Sr₂GaTaO₆ (I4/m) / DFT-r2SCAN / calculated least direct gap 4.61 eV
Na₂NiFeO₄ (C2/m) / r2SCAN+U / calculated least direct gap 0.71 eV